First-principles data

[r2SCAN+rVV10] polar o-phase (Pca21) Hf0.5Zr0.5O2 (001) layer between two grounded Si-terminated CoSi2 (001) contacts, 8 cation planes thick, ordered alloy, fluorite-type CoSi2 strained to fit the film, abrupt single-domain model, polarization counted from cubic fluorite, with 1/2 H added for each outermost cation at its top interface, polarized toward the top interface, at the interface that the polarization points toward (remark: not checked against measurements; the electrode is strained by up to 5.1%): surface density of contacts between the film's H and the electrode's Si = 3.8 per nm², shortest contact distance between film H and electrode Si atoms = 1.59 Å, mean contact distance d(H_film–Si_electrode) = 1.59 Å, surface density of contacts between the film's O and the electrode's Si = 7.6 per nm², shortest contact distance between film O and electrode Si atoms = 1.74 Å, mean contact distance d(O_film–Si_electrode) = 1.74 Å